Computed values

L10 PdCo
functional: r2SCAN meta-GGA
density of states within about 0.2 eV of the Fermi level: 0.789 states/eV per atom
mean Fermi velocity: 4.250 10⁵ m/s
spin polarisation near the Fermi level: -65.32 %
largest spin moment on one atom: 2.146 μB
lab value: PdCo (phase not stated): ordered moment = 1.97 μB (for Co, neutron diffraction)

V4InGa (C2/m)
functional: r2SCAN+SOC
density of states within about 0.2 eV of the Fermi level: 0.748 states/eV per atom

MnRu (R-3m), same cell size and shape as NiMn
functional: r2SCAN meta-GGA
density of states within about 0.2 eV of the Fermi level: 1.481 states/eV per atom
mean Fermi velocity: 3.377 10⁵ m/s

Au<sub>2</sub>InSb (Pm), ε = +1.5% along [010], all other strain components zero
functional: r2SCAN meta-GGA
density of states within about 0.2 eV of the Fermi level: 0.389 states/eV per atom
mean Fermi velocity: 9.371 10⁵ m/s
energy relative to the unstrained cell: 1.618 meV/atom
uniaxial stress, positive in tension: 1.438 GPa

Cr<sub>4</sub>C<sub>5</sub> (I4/m)
functional: SCAN
density of states within about 0.2 eV of the Fermi level: 0.812 states/eV per atom

NiCuIn4 (P4/mmm), at 6 GPa
functional: r2SCAN meta-GGA
density of states within about 0.2 eV of the Fermi level: 0.317 states/eV per atom

Ga<sub>3</sub>AsSb<sub>2</sub> (P3m1), at p = 2 GPa
functional: optB86b-vdW
density of states within about 0.2 eV of the Fermi level: 0.035 states/eV per atom

Mo<sub>3</sub>TiC<sub>2</sub>N<sub>2</sub> (I4/mmm)
functional: r2SCAN-L
density of states within about 0.2 eV of the Fermi level: 0.623 states/eV per atom

Ni<sub>2</sub>LaMgP<sub>2</sub> (P-3m1), (11-20)-plane biaxial strain: -1.5%, cell clamped out of plane
functional: LAK
density of states within about 0.2 eV of the Fermi level: 0.447 states/eV per atom

GaAuZr (P6<sub>3</sub>mc)
functional: HSEsol
density of states within about 0.2 eV of the Fermi level: 0.225 states/eV per atom

Au<sub>4</sub>HfSi (Cmmm), same cell size and shape as HfAu<sub>4</sub>Ga
functional: HSE03
density of states within about 0.2 eV of the Fermi level: 0.175 states/eV per atom

InTi<sub>2</sub>N MAX phase
functional: r2SCAN+rVV10
density of states within about 0.2 eV of the Fermi level: 0.522 states/eV per atom

Ga<sub>3</sub>Ca<sub>2</sub> (Immm)
functional: r2SCAN meta-GGA
density of states within about 0.2 eV of the Fermi level: 0.506 states/eV per atom
Drude plasma energy (mean over directions): 5.275 eV
resistivity times mean free path, ρλ (mean over directions): 14.65 10⁻¹⁶ Ω m²

Sc2AgC (R-3m)
functional: HSE06 hybrid DFT
density of states within about 0.2 eV of the Fermi level: 0.858 states/eV per atom
mean Fermi velocity: 2.988 10⁵ m/s

CuYP<sub>2</sub> (I-4m2)
functional: HSE06 hybrid DFT
density of states within about 0.2 eV of the Fermi level: 0.168 states/eV per atom
mean Fermi velocity: 6.050 10⁵ m/s

Hg3WN4 (I-42m)
functional: DFT (PBEsol)
density of states within about 0.2 eV of the Fermi level: 0.152 states/eV per atom

InZnF<sub>6</sub> (R-3), shear strain of +3.6% between the [0001] and [1-100] directions
functional: r2SCAN+D3(BJ)
density of states within about 0.2 eV of the Fermi level: 0.934 states/eV per atom
energy relative to the unstrained cell: 2.173 meV/atom
shear stress: 1.478 GPa

Mg<sub>4</sub>Sr (I4/m)
functional: HSE12
density of states within about 0.2 eV of the Fermi level: 0.394 states/eV per atom

MoVGe<sub>4</sub> (C2/m)
functional: HSE06 hybrid DFT
density of states within about 0.2 eV of the Fermi level: 0.310 states/eV per atom

ZnNb<sub>2</sub>C (P6<sub>3</sub>/mmc)
functional: DFT-LDA
density of states within about 0.2 eV of the Fermi level: 0.388 states/eV per atom

Nb2CuCS2 (P3m1), at 5 GPa
functional: LAK
density of states within about 0.2 eV of the Fermi level: 0.233 states/eV per atom

LiAu<sub>3</sub> (P4/mmm), same cell size and shape as Au<sub>3</sub>Zn
functional: vdW-DF-cx
density of states within about 0.2 eV of the Fermi level: 0.298 states/eV per atom

Ir<sub>2</sub>VTa (I-4m2)
functional: r2SCAN meta-GGA
density of states within about 0.2 eV of the Fermi level: 0.746 states/eV per atom
mean Fermi velocity: 3.594 10⁵ m/s

NbW (Cmmm)
functional: r2SCAN meta-GGA
density of states within about 0.2 eV of the Fermi level: 0.660 states/eV per atom
mean Fermi velocity: 7.157 10⁵ m/s
Drude plasma energy (mean over directions): 8.060 eV
resistivity times mean free path, ρλ (mean over directions): 6.798 10⁻¹⁶ Ω m²